Compound; Space group; System; Functional; Remark; Result
Br₂Cl₂Mo; C2/m, No. 12; -; r²SCAN+SOC; -; "D(E) averaged from about 0.4 eV below to about 0.4 eV above EF 0.330 states/eV per atom; largest atomic spin magnetic moment 0.845 μ_B; max. abs. orbital moment on a single atom 0.024 μ_B"
SrMg5S6; C2/m; -; SCAN+rVV10; doubtful: it includes the strain energy of another functional's geometry; formation energy -1.81 eV per atom
half-Heusler RhSbTi; -; -; r²SCAN+D3(BJ)-ATM; -; average volume per atom 18.8 Å3/atom
NbIr3; Pm-3m; Cd substituting for Ir, 1 in 24; SevenNet-0 (machine-learned potential); -; substitution energy 1.52 eV
Ag₂GeHgS₃Te; P1, No. 1; -; GGA-PBEsol; -; average volume per atom 24.3 Å3/atom
ordered Sr₀.₃₇₅Ca₀.₆₂₅; Cmmm, No. 65; point defect Hf_Ca (site 2 of 3), 1 in 20; MS1; -; D(E) averaged from about 0.4 eV below to about 0.4 eV above EF 1.124 states/eV per atom
Ga₃LaZn; I4mm, No. 107; point defect Ge_Ga (5-fold site), 1 in 15; r2SCAN meta-GGA; -; D(E) averaged from about 0.4 eV below to about 0.4 eV above EF 0.260 states/eV per atom
(0001)-oriented Ta₃Te₄ surface; P6₃/m, No. 176; 5.3 Å film; r2SCAN meta-GGA; -; "average nearest-neighbor distance 2.725 Å; separation of the film's two opposite outermost atomic planes 4.327 Å; minimum nearest-neighbour distance 2.625 Å"
Ta6Cr5Mn; Immm; (001) surface, 6.5 Å film; SevenNet-0 (machine-learned potential); -; E_surf 3.27 J m-2
Se₂TeZn₃; P3m1, No. 156; point defect Br_Se (site 1 of 2), 1 in 8; HSE06 hybrid DFT; -; "calculated widest DOS gap near the Fermi level EF 1.295 eV; calculated gap between the highest occupied and lowest unoccupied levels 0.000 eV"
(100)-oriented Cu₂GaLaSn surface; P4/nmm, No. 129; 4.4 Å film; r2SCAN meta-GGA; -; "average nearest-neighbor distance 2.623 Å; separation of the film's two opposite outermost atomic planes 2.913 Å; minimum nearest-neighbour distance 2.483 Å"
Nb₃Ni₂; I4/mmm, No. 139; neutral point defect Ni_Nb (14-fold site), 25-atom cell; DFT-LDA; -; D(E) averaged from about 0.4 eV below to about 0.4 eV above EF 1.029 states/eV per atom